{"compound": "cubic RbCaBr3", "space_group": "Pm-3m", "method": "PBEsol", "remark": "without LO-TO splitting", "top optical phonon [cm⁻¹]": 215}
{"compound": "tetragonal VZn2Ge", "space_group": "P4/mmm", "method": "PBEsol", "energy of formation [eV per atom]": -0.04}
{"compound": "tetragonal Ru4PtNi3", "space_group": "P4/mmm", "method": "PET-OMat-S (machine-learned potential)", "shear modulus (Hill average) [GPa]": 113.1, "Young's modulus (Hill average) [GPa]": 294.6, "elastic constant C11 [GPa]": 370.2, "elastic constant C12 [GPa]": 178.8, "elastic constant C13 [GPa]": 199.9, "elastic constant C33 [GPa]": 337.9}
{"compound": "ferroelectric LiNbO3", "system": "-0.5% [11-20] uniaxial strain", "method": "PBE", "energy relative to the unstrained cell [meV/atom]": 0.129, "uniaxial stress, positive in tension [GPa]": -0.754}